{"compound": "amorphous InGaZnO4 (a-InGaZnO4)", "system": "Ga atom (bonded to 4 O at 1.80 to 1.92 Å), sample 3, generated by quenching, no defect introduced", "method": "HSE06 on r2SCAN geometries", "remark": "such values missed their lab check; a learned potential made the glass", "nuclear quadrupole coupling constant C_Q of ⁷¹Ga [MHz]": -31.9}